{"formula": "the reaction CHCH2CCCHCHC* → CHCHCCCHCHC* + H* on Ir(211)", "xc": "rev-vdW-DF2", "remark": "this method missed its lab check", "reaction barrier measured from the adsorbed reactant [eV]": 0.79}
{"formula": "Ta(NH2)F* → Ta(NH2)* + F* on the N-terminated ε-TaN(10-11) surface", "xc": "optB88-vdW//rev-vdW-DF2", "remark": "the same calculation in rev-vdW-DF2 missed its lab check", "reaction barrier measured from the adsorbed reactant [eV]": 0.96}